Computed values

crystal, symmetry, system, observed, theory, remark, result
Pt2Cu3Au3, P2/m, "P2/m ordering, 67% unlike pairs", -, r2SCAN, -, R at 589 nm 67.08 %; index of refraction n for 589 nm light 1.818; absorption index k at 589 nm 3.762; absorption index k at 193 nm 1.551
FeV2Si2, P4/mbm, -, -, r2SCAN, doubtful: two programs disagree under PBEsol, R at 589 nm 50.69 %; absorption index k at 589 nm 2.887
Pb3HgTe4, P4/mmm, -, -, rMS-RPBEl, -, R at 589 nm 64.80 %; index of refraction n for 589 nm light 4.471; absorption index k at 589 nm 4.568; index of refraction n for 193 nm light 1.492; absorption index k at 193 nm 1.536
Hg4Se3S, Cm, -, -, rev-vdW-DF2, "doubtful: the cells may differ in a second way, such as a distortion that only some of them made, so their differences needn't come from the stated change", R at 589 nm 40.01 %
CsAgCdSe2, I-4m2, -, -, r2SCAN, -, R at 589 nm 20.98 %; index of refraction n for 589 nm light 2.668; absorption index k at 589 nm 0.225; index of refraction n for 193 nm light 2.120; absorption index k at 193 nm 2.011
Ti6TlInN2, P4/mmm, -, -, PBEsol, -, R at 589 nm 55.11 %; index of refraction n for 589 nm light 4.796; index of refraction n for 193 nm light 1.341; absorption index k at 193 nm 2.342
GeTe, Pmma, -, GeTe (R3m): refractive index = 6, r²SCAN+D3(BJ), -, R at 589 nm 26.56 %; index of refraction n for 589 nm light 3.070; absorption index k at 589 nm 0.393; index of refraction n for 193 nm light 1.184; absorption index k at 193 nm 2.114
4H-Ge, P63/mmc, +1.5% shear strain between [11-20] and [1-100], unstrained Ge (Fd-3m): refractive index = 4 (rounded), TPSS, "doubtful: the k-mesh, or the interpolation on it, may be too coarse", R at 589 nm 49.26 %; index of refraction n for 589 nm light 4.818
CaNiO2, P4/mmm, -, -, rMS-RPBEl, -, R at 589 nm 14.24 %; index of refraction n for 589 nm light 1.691; absorption index k at 589 nm 0.803; index of refraction n for 193 nm light 1.516; absorption index k at 193 nm 0.486
La2Cu3AlSn4, P-4m2, -, -, PBEsol, -, R at 589 nm 58.12 %; index of refraction n for 589 nm light 3.377; absorption index k at 589 nm 3.619; index of refraction n for 193 nm light 0.944; absorption index k at 193 nm 2.345
TaNi3AlGa, P4mm, -, -, MS-PBEl, -, R at 589 nm 38.86 %; index of refraction n for 589 nm light 2.589; absorption index k at 589 nm 2.014; index of refraction n for 193 nm light 1.700; absorption index k at 193 nm 2.662
Ti2PdNiSi4, Pm, on the lattice of Hf2PdNiSi4, -, r2SCAN, -, R at 589 nm 52.89 %; index of refraction n for 589 nm light 3.452; absorption index k at 589 nm 3.080; index of refraction n for 193 nm light 1.385; absorption index k at 193 nm 2.522